antiparallel PtSe₂ bilayer undergoing an interlayer translation from the AbC AcB to the AbC BaC registry, under +4% biaxial strain, stacking listed bottom to top, anions in uppercase; HSE06-D3(BJ) on r2SCAN+rVV10 geometries (remark: not checked against measurements); change in the electrostatic potential offset (upper vacuum plateau minus lower): -181.1 mV; switchable 2D polarization (half the absolute change in out-of-plane dipole moment per unit area): 0.802 pC/m